crystal; space group; theory; result
orthorhombic RbVO2(SO4); #19; DFT (r2SCAN); "elastic tensor component C44 12.9 GPa; elastic tensor component C55 16.3 GPa; elastic tensor component C66 17.4 GPa"
orthorhombic CaPdPtIn5 intermetallic; #44; DFT (r2SCAN); "elastic tensor component C11 92.1 GPa; elastic tensor component C12 59.4 GPa; elastic tensor component C13 43.8 GPa; elastic tensor component C22 123 GPa; elastic tensor component C23 66.5 GPa; elastic tensor component C33 105 GPa"
CaHf2N3; Immm; DFT (r2SCAN); "elastic tensor component C11 233 GPa; elastic tensor component C12 73.5 GPa; elastic tensor component C13 67.6 GPa; elastic tensor component C22 395 GPa; elastic tensor component C23 147 GPa; elastic tensor component C33 304 GPa"
triclinic C15H13N3O2; #2; r2SCAN+rVV10; "elastic tensor component C45 1.7 GPa; elastic tensor component C46 0.5 GPa; elastic tensor component C56 -0.8 GPa"
tetragonal ZnAl8 intermetallic; #139; DFT (r2SCAN); "elastic tensor component C11 156 GPa; elastic tensor component C12 63.4 GPa; elastic tensor component C13 59.7 GPa; elastic tensor component C33 158 GPa; elastic tensor component C44 47.1 GPa; elastic tensor component C66 41.3 GPa"
orthorhombic YIr2Al10 intermetallic; #63; DFT (r2SCAN); "elastic tensor component C44 76.1 GPa; elastic tensor component C55 84.1 GPa; elastic tensor component C66 78.9 GPa"
Co3Ge; Cmcm; DFT (r2SCAN); "elastic tensor component C44 60.8 GPa; elastic tensor component C55 142 GPa; elastic tensor component C66 116 GPa"
monoclinic BaMo2TeO9; -; DFT (r2SCAN); "elastic tensor component C11 78.0 GPa; elastic tensor component C12 32.4 GPa; elastic tensor component C13 31.8 GPa; elastic tensor component C22 116 GPa; elastic tensor component C23 47.0 GPa; elastic tensor component C33 110 GPa"